Simulation summary

The etch step (*O)2SiF2 + HF(g) + NH3(g) → (*O)SiF3 + *OH + NH3(g) (HF breaking the Si-O back bond, with NH3 as the proton's relay; once the site has reacted with 2 HF) on α-quartz SiO$_{2}$(0001) with a bare, siloxane-reconstructed surface (1.44 nm² cell) was studied in HSE06-D3(BJ)//r²SCAN+rVV10 (remark: r2SCAN+rVV10 missed its lab check on barriers; a barrierless path may exist; a better way to the gas may need less; a higher saddle may lie on the way; the saddle covers only a later part of the step), where its overall energy barrier (largest increase from any state to a subsequent one, including desorption) equals 1.03 eV. Within r²SCAN+rVV10 on rescaled rev-vdW-DF2 geometries, subsurface H migration toward the (111) surface of Mo (the most weakly bound atom of an adsorbed layer of 15.5 H atoms/nm² (8 per cell), with the others left on the surface, from its most stable site up to 2.15 Å deep to that on the surface) (remark: not checked against measurements; a lower route may have been missed) is found to have an overall energy barrier without zero-point correction of 0.15 eV.